Formula & Case & Functional & Remark & Peak total electron-impact ionisation cross-section [Å²] & Energy of the electron-impact ionisation cross-section maximum [eV] \\
\hline
gaseous NbF4 & name: niobium tetrafluoride & binary-encounter-Bethe (BEB) theory on Hartree-Fock orbitals with an ωB97M-V threshold & not checked against measurements; Hartree-Fock's electronic state may differ from DFT's & 7.20 & 120 \\